DFT results

crystal; symmetry; system; theory; remark; result
Pd3AuSn (001); C2/c; 4.6-Å-thick slab; r2SCAN; -; density of states within about 0.2 eV of the Fermi level 0.358 states/eV per atom
Ti7Mn2; C2/m; (001) surface, 17.9 Å film; LDA; -; density of states within about 0.2 eV of the Fermi level 1.216 states/eV per atom
Co3Si; Cmcm; -; HSE06; -; "density of states within about 0.2 eV of the Fermi level 0.382 states/eV per atom; spin polarisation near the Fermi level -25.59 %; largest spin moment on one atom 2.080 μB"
YTaGe; P4/nmm; (100) surface, 8.0 Å film; LDA; -; density of states within about 0.2 eV of the Fermi level 0.885 states/eV per atom
Ra2LuMoO6 (110); Fm-3m; 11.8-Å-thick slab; MGGAC; -; density of states within about 0.2 eV of the Fermi level 0.549 states/eV per atom
Ag6Al; R-3; -; HSE06; -; density of states within about 0.2 eV of the Fermi level 0.260 states/eV per atom
MgNi2In; P63/mmc; (10-10) surface, 7.4 Å film; HSE06; doubtful; density of states within about 0.2 eV of the Fermi level 0.486 states/eV per atom
RuH (ruthenium monohydride); Fm-3m; (001) facet, 11.9-Å-thick slab; vdW-DF3-opt2; -; density of states within about 0.2 eV of the Fermi level 0.645 states/eV per atom
Au3Sb2; Pbam; (010) surface, 12.6 Å film; HISS+SOC; doubtful; density of states within about 0.2 eV of the Fermi level 0.305 states/eV per atom
Sr3Pd2Ge4; -; slab model of the (110) surface, approximately 8 Å thick, indexed in the unit cell of the ordered structure; optB88-vdW; -; density of states within about 0.2 eV of the Fermi level 0.614 states/eV per atom
BaIrIn2 (001); Cmcm; 8.1-Å-thick slab; r2SCAN; -; density of states within about 0.2 eV of the Fermi level 0.643 states/eV per atom
Cs4CaF5; I4/m; -; HSEsol; -; density of states within about 0.2 eV of the Fermi level 0.121 states/eV per atom